First-principles data

- clean W(110) compared with amorphous HfO2 with an OH density of 6.7 nm⁻², initial uptake of tetrakis(dimethylamido)hafnium after the inhibitor 1,3-dimethylimidazol-2-ylidene (100 Pa; a layer with a one-molecule gap in each cell wherever it stays), partial pressure of the precursor: 10 Pa: transition-state theory on optB88-vdW//r²SCAN+rVV10 (no better than guessing on published processes) (remark: r2SCAN+rVV10 missed its lab check on sticking probabilities; first steps on ideal surfaces, not a film's selectivity; one patch of a glass that a learned potential made; this approach missed its lab check on selectivity; uptake on W(110) is rough) log10 of the uptake rate on W(110) over that on HfO2 (150 °C) -5.0, log10 of the uptake rate on W(110) over that on HfO2 (250 °C) -6.1, log10 of the uptake rate on W(110) over that on HfO2 (350 °C) -6.8